First-principles data

formula; symmetry; case; method; remark; result
CH2NC(CH3)NC + O → CHNC(CH3)NC + OH reaction with all species adsorbed on Ni(111); -; -; rev-vdW-DF2; -; "C-H distance in the transition state (breaking bond) 1.43 Å; H-O distance in the transition state (forming bond) 1.28 Å; magnitude of the transition state's imaginary frequency (rigid slab) 1582 cm-1; net Bader charge on the adsorbate in the transition state -1.44 e; zero-point correction to the forward barrier -0.16 eV"
gas-phase ion-pair formation e⁻ + MoCp(CO)2(NO) → MoCp(CO)2⁺ + NO⁻ + e⁻; -; -; PBE0-D3(BJ)//ωB97X-D3(BJ); "not checked against measurements; a ground state's spin is unsure"; thermochemical threshold energy at 0 K 10.17 eV
Cl substituting for Ti at the coincidence interface of C54 TiSi2(001) with bcc Ta(110); -; substituting for Ti 0.7 Å from the interface plane, one solute atom per 1.18 nm², matched at 6:15 surface cells, rotated by 10.7°, Ta strained by 1.6% and 0.2%, with a the shortest axis and c the longest; DFT (r2SCAN); "not checked against measurements; an idealized interface, with no sites tried inside the Ta; the solute relaxes over 1 Å off that site"; segregation energy from a substitutional site in bulk TiSi2 (negative if bound) -3.24 eV
Pd3TlH; Pm-3m; r2SCAN structure; PBEsol + Boltzmann transport with a constant mean free path; not checked against measurements; "transverse orbital magnetoresistance Δρ/ρ (averaged over three axes, with field times mean free path at 100 T nm) 1.4 %; transverse orbital magnetoresistance Δρ/ρ (averaged over three axes, with field times mean free path at 1000 T nm) 59 %; longitudinal orbital magnetoresistance Δρ/ρ (averaged over three axes, with field times mean free path at 100 T nm) 0.31 %; longitudinal orbital magnetoresistance Δρ/ρ (averaged over three axes, with field times mean free path at 1000 T nm) 8.4 %"
MIM capacitor stack with an amorphous Al2O3 dielectric, W(110) electrodes and 6.2 added O atoms per nm²; -; -; DFT (r2SCAN); one small model of the interface; number of Bader electrons gained by the electrode per interface area -7.56 per nm²
free-standing (101) slab of tetragonal (P42/nmc) Hf0.5Zr0.5O2 with 5 cation layers; -; indexed on a 3.6 × 3.6 × 5.2 Å cell, Hf and Zr in alternate planes, with 3 H2O taken up on each face per 45 Å² cell; r²SCAN+rVV10; "not checked against measurements; it may have no barrier to the lower form; sensitive to the arrangement of H; only metastable"; "mean bond length of OH bound to 2 cations (at the face with the higher vacuum level) 2.22 Å; mean Bader charge of OH bound to 2 cations (at the face with the higher vacuum level) -0.71 e; mean bond length of OH bound to 3 cations (at the face with the higher vacuum level) 2.33 Å; mean Bader charge of OH bound to 3 cations (at the face with the higher vacuum level) -0.71 e; mean bond length of H2O bound to 1 cation (at the face with the higher vacuum level) 2.34 Å; mean Bader charge of H2O bound to 1 cation (at the face with the higher vacuum level) 0.00 e"
1,3-dimethylimidazol-2-ylidene adsorbed on bare Cu2O(111); -; coverage 0.81 per nm², intact; r²SCAN+rVV10; at best metastable, as a reacted form is lower in r2SCAN+rVV10; "net Bader charge on the adsorbate 0.21 e; vacuum level shift on adsorption -1.40 eV"
H-terminated Si(100)-(2×1) (one H per dimer atom); -; etch step (*Si)2(*SiH)SiBr + HF(g) → (*Si)2SiBrF + *SiH2 (HF breaking the Si-Si dimer bond), 1.18 nm² cell; r²SCAN+rVV10; -; "change in the cell's outward dipole (at the transition state, from the surface before the step) -0.02 e Å; Hirshfeld charge of the reacting F atom (at the transition state) -0.12 e; Hirshfeld charge of the reacting H atom (at the transition state) 0.06 e; change in the cell's outward dipole (with the products adsorbed, from the surface before the step) 0.00 e Å"
gallium arsenide; F-43m; in uniaxial strain normal to (100), lateral lattice held; RPBE; -; "true tensile stress (at 18% tensile strain) 12.3 GPa; true tensile stress (at 21% tensile strain) 13.4 GPa; true tensile stress (at 24% tensile strain) 14.2 GPa; true tensile stress (at 27% tensile strain) 14.8 GPa; true tensile stress (at 30% tensile strain) 15.1 GPa; true tensile stress (at 33% tensile strain) 15.2 GPa"
pyridine adsorbed on bare Cu(111); -; coverage 1.14 per nm², intact; r²SCAN+rVV10; -; shortest bond from adsorbate N to surface Cu 2.06 Å
Ta2O5 in the amorphous state; -; reaction Ta-O + NH3 → Ta-NH2 + H-O of one molecule with one Ta-O bond, at one 2.04 Å bond picked for a low transition state, with the attacked Ta bonded to 6 O, and the leaving O to 2 Ta at an angle of 110° to the bond; PBE0-D3(BJ) on r²SCAN+rVV10 geometries; "barely checked against measurements; a learned potential made the glass; other bonds change too; probably about 0.2 eV too low, to judge by coupled cluster on molecules; the search is unsure in glasses with a metal; the attacked bond doesn't fully break"; transition-state energy (relative to the free gas and the empty glass) 0.08 eV
O vacancy binding two H atoms in amorphous In-Ga-Zn-O (In:Ga:Zn = 3:1:1); -; mean over sites; HISS + transition-state theory with r²SCAN prefactors; "a learned potential made the glass; not checked against measurements"; "log10 of the lowest-barrier hop's rate per second (charge 0, from two H on metals to one H on metal and a hydroxyl, at 100 °C) -6.8; log10 of the lowest-barrier hop's rate per second (charge 0, from two H on metals to one H on metal and a hydroxyl, at 250 °C) -1.0; log10 of the lowest-barrier hop's rate per second (charge 0, from two H on metals to one H on metal and a hydroxyl, at 400 °C) 2.2"
a free-standing (0001) film of 4 cation layers cut from wurtzite (P63mc) GaN; -; 2×2 cell, with 1 × (N³⁻ added on the positive face and N³⁻ taken off on the negative face) per 35 Å² cell; r²SCAN+rVV10; not checked against measurements; "mean bond length in cation layer 1 (counted from the polarization's positive face) 1.965 Å; mean bond length in cation layer 2 (counted from the polarization's positive face) 1.952 Å; mean bond length in cation layer 3 (counted from the polarization's positive face) 1.945 Å; mean bond length in cation layer 4 (counted from the polarization's positive face) 1.884 Å"
Ir(111) with a quarter monolayer of O adsorbed at fcc hollows in a (2×2) pattern; -; "Cl atom (bonded to H, and to Ir of the surface; donating an H bond to O) of intact adsorbed HCl, coverage 0.98 per nm²"; r²SCAN ΔSCF on r²SCAN+rVV10 geometries; at best metastable, as a reacted form is lower; core-level Cl 2p3/2 binding energy (from the Fermi level, calibrated to one measured line) 200.17 eV
electron-induced loss of a singly charged hydrogen cation from gas-phase FeH(CO)2 leaving neutral Fe(CO)2 and 2 free electrons; -; -; CCSD(T)//ωB97X-D3(BJ); "not checked against measurements; a ground state's spin is unsure; spin-contaminated"; thermochemical threshold energy at 0 K 15.82 eV
gas-phase dissociative electron attachment e⁻ + GeEtCl → GeEt + Cl⁻; -; -; PBE0-D3(BJ)//ωB97X-D3(BJ); not checked against measurements; thermochemical threshold energy at 0 K 0.64 eV
germanium; P63/mmc; C on Ge's site at the I3 (T2) stacking fault on (0001), charge 0, relative to its site in the bulk; HSE06 on r²SCAN geometries (VASP); not checked against measurements; "site energy (1.2 Å from the fault's middle, in hexagonal stacking) 0.004 eV; site energy (2.1 Å from the fault's middle, in cubic stacking) -0.033 eV; site energy (4.5 Å from the fault's middle, in cubic stacking) -0.036 eV"
gaseous WF3Cl3⁺; -; doublet, cation of: trichlorotrifluorotungsten; ωB97X-D3(BJ); -; "zero-point energy 0.317 eV; lowest harmonic wavenumber 71 cm-1; highest harmonic wavenumber 782 cm-1"
adsorbed Al(CH3)F2 on Al-terminated Al3Ta(110); -; -; detailed balance with unit sticking on rev-vdW-DF2; this method missed its lab check on binding energies; "log10 of the desorption rate constant in s⁻¹ (200 °C) -4.2; log10 of the desorption rate constant in s⁻¹ (300 °C) -0.5; log10 of the desorption rate constant in s⁻¹ (400 °C) 2.1"
α-cristobalite SiO2(101) surface with a single-silanol density of 4.9 nm⁻²; -; "reaction O-Mo(NtBu)2(NMe2)* + H2S → O-Mo(NtBu)2(SH)* + HNMe2 (co-reactant's ligand exchange; following O-H* + Mo(NtBu)2(NMe2)2 → O-Mo(NtBu)2(NMe2)* + HNMe2; the grafted Mo is bonded to one O of the surface), 1.63 nm² cell"; rev-vdW-DF2//r²SCAN+rVV10; not checked against measurements; "adsorption energy before reaction (negative if bound) -0.43 eV; reaction energy (from the separated reactants to the separated products) 0.09 eV; reaction energy (from the separated reactants to the separated products, at the best site found) -0.20 eV; reaction energy (from the separated reactants to the adsorbed products, before desorption) -0.31 eV; desorption energy of the gaseous product 0.40 eV"
formation of the SiFBr⁺/Br⁻ ion pair in electron collisions with free SiFBr2 molecules; -; -; B2GP-PLYP-D3(BJ)//ωB97X-D3(BJ); not checked against measurements; thermochemical threshold energy at 0 K 8.61 eV
Na on Ti's site in amorphous TiN; -; mean over sites; RPBE on r²SCAN geometries; "not checked against measurements; a learned potential made the glass; sites were chosen for an easy hop of the host's atom"; barrier to hop into a neighbouring Ti vacancy 0.37 eV
baddeleyite-type hafnia; -; native hafnium interstitial, net spin 1 μB at charge +3 and 0 μB at charge +2; DD-r²SCAN; such values missed their lab check; emission width at 0 K (electron capture at charge +3) 0.41 eV
wurtzite-structure GaN with 8.33% of its cation sites occupied by Sc; -; (0001) film at -3% biaxial strain, one quasi-random Ga44Sc4N48 cell, uniform polarization reversal through the layered hexagonal structure; DFT (LDA); -; spontaneous polarization (half the charge switched along c) 146.4 μC/cm²